{"compound": "Al3B5Sb8", "space_group": "Pm", "method": "PBE+D3(BJ)", "mean distance from the Sb site to its first shell of neighbours [Å]": 2.294}